(101) surface of α-cristobalite SiO2 with 4.9 Q³ silanols/nm², band of the Si-O stretch of OH bonded to Si (mixed with the bend of OH bonded to Si; motion of the slab's own bonds; the lower in wavenumber of 2 such; one mode per cell) at the reacting site after the step O-MoCl4* + N2H4 → O-MoCl3(NHNH2)* + HCl (earlier: MoCl5 binds at O-H and loses Cl as HCl), simulation cell of 1.6 nm²; r²SCAN+rVV10 (remark: the product may have lower forms); mean length of the bonds involved in the stretch 1.618 angstrom; Cartesian force constant of the bonded pair projected onto the bond axis 27.9 eV/Å²; participation of the named motion in the band 54 %
β-Si3N4(0001) with 6.0 OH/nm² and 6.0 NH/nm², band of the N-H stretch of weakly hydrogen-bonded NH bonded to two Si (one mode per cell) at the reacting site after the step O-H* + HfCl4 → O-HfCl3* + HCl, simulation cell of 1.5 nm²; HSE06-D3(BJ) (remark: the product may have lower forms); mean length of the bonds involved in the stretch 1.013 angstrom
Ru(0001) + 1/4 ML O (hcp hollows, 2×2), band of the symmetric N-C stretch of CH3 bonded to N (4 modes per cell) at the reacting site after the step Hf(NMe2)4 → Hf(NMe2)3* + NMe2*, simulation cell of 1.0 nm²; PBEsol (remark: the product may have lower forms); mean length of the bonds involved in the stretch 1.455 angstrom
θ-TaN(0001), with a full layer of NH in the places of the next N, band of the N-H stretch of NH bonded to three Ta (12 modes per cell), simulation cell of 0.9 nm²; rev-vdW-DF2 (remark: an idealized termination); mean length of the bonds involved in the stretch 1.023 angstrom
adsorbate-free Cu(111), band of the antisymmetric Mo-Cl stretch of Cl bonded to Cu and Mo (one mode per cell) at the reacting site after the step MoO2Cl2 → MoOCl2* + O*, simulation cell of 0.9 nm²; PBEsol (remark: the product may have lower forms); mean length of the bonds involved in the stretch 2.297 angstrom
(0001) surface of GaN with three quarters of the outermost gallium atoms bonded to OH and the remainder to H2O, band of the Ga-O stretch of OH bonded to Ga (mixed with the torsion of OH bonded to Ga; 10 modes per cell), simulation cell of 1.0 nm²; rev-vdW-DF2 (remark: the slab has an unscreened polarization field); mean length of the bonds involved in the stretch 1.865 angstrom
hydroxyl-covered (0001) face of alpha-Al2O3 with 15.3 bridged OH groups/nm², band of the symmetric Hf-O stretch of O bonded to C and Hf (mixed with the motion of the slab's own bonds; one mode per cell) at the reacting site after the step O-H* + Hf(OMe)4 → O-Hf(OMe)3* + MeOH, simulation cell of 1.4 nm²; PBEsol (remark: the product may have lower forms); mean length of the bonds involved in the stretch 2.013 angstrom
adsorbate-free Ir(111), band of the Ir-C stretch of CH3 bonded to Ir (one mode per cell) at the reacting site after the step Pt(MeCp)Me3 → Pt(MeCp)Me2* + Me*, simulation cell of 1.0 nm²; rev-vdW-DF2 (remark: other bonds also changed, which the equation doesn't show; the product may have lower forms); mean length of the bonds involved in the stretch 2.126 angstrom
aminated monoclinic HfO2(001) with 3.8 bridging NH2 and 3.8 bridging OH per nm², band of the Hf-O stretch of O bonded to Hf and Mo (mixed with the skeletal bend at Mo bonded to Cl, N and four O; the lower in wavenumber of 2 such; one mode per cell) at the reacting site after the step N-H* + MoO2Cl2 → N-MoO2Cl* + HCl, simulation cell of 1.1 nm²; r²SCAN+rVV10 (remark: the product may have lower forms); mean length of the bonds involved in the stretch 2.203 angstrom; Cartesian force constant of the bonded pair projected onto the bond axis 2.0 eV/Å²
otherwise hydrogen-terminated Si(111) surface, band of the antisymmetric Si-H stretch of SiH2 bonded to two Si (one mode per cell) at the reacting site after the step Si2H6(g) → Si2H5* + H* (at two neighbouring top atoms (bare Si and bare Si)), simulation cell of 1.2 nm²; r²SCAN+rVV10 (remark: the product may have lower forms); mean length of the bonds involved in the stretch 1.490 angstrom; Cartesian force constant of the bonded pair projected onto the bond axis 16.2 eV/Å²
(0001) face of 4H-SiC with each surface silicon capped by a single OH group, band of the O-H stretch of hydrogen-bonded OH bonded to Hf and Si (the lower in wavenumber of 2 such; one mode per cell) at the reacting site after the step O-H* + Hf(NMe2)4 → O-Hf(NMe2)3* + HNMe2, simulation cell of 1.0 nm²; r²SCAN+rVV10 (remark: an idealized termination; the product may have lower forms); mean length of the bonds involved in the stretch 0.983 angstrom; Cartesian force constant of the bonded pair projected onto the bond axis 40.2 eV/Å²; hydrogen-bonding distance r(H···O) 1.96 angstrom
amorphous InGaZnO4 with 6.9 OH per nm², band of the antisymmetric W-F stretch of F bonded to W (the higher in wavenumber of 2 such; one mode per cell) at the reacting site before the step O-WF5* + H2O → O-WF4(OH)* + HF (earlier: WF6 binds at O-H and loses F as HF), 1.2 nm² cell; rev-vdW-DF2 (remark: one small patch, and a learned potential made the glass); mean length of the bonds involved in the stretch 1.918 angstrom
clean (-111) facet of m-ZrO2, band of the Hf-O stretch of O bonded to Hf and two Zr (mixed with the skeletal bend at Zr bonded to seven O; one mode per cell) at the reacting site after the step HfCl4 → HfCl3* + Cl*, simulation cell of 1.3 nm²; r²SCAN+rVV10 (remark: the product may have lower forms); mean length of the bonds involved in the stretch 1.970 angstrom; Cartesian force constant of the bonded pair projected onto the bond axis 14.1 eV/Å²; participation of the named motion in the band 41 %
Ge(100)-(2×1):H,SH (one of each per dimer, SH at the same end of every dimer in a row), band of the symmetric C-H stretch of CH3 bonded to N (6 modes per cell) at the reacting site after the step S-H* + Hf(NMe2)4 → S-Hf(NMe2)3* + HNMe2, simulation cell of 1.3 nm²; PBEsol (remark: the product may have lower forms); mean length of the bonds involved in the stretch 1.111 angstrom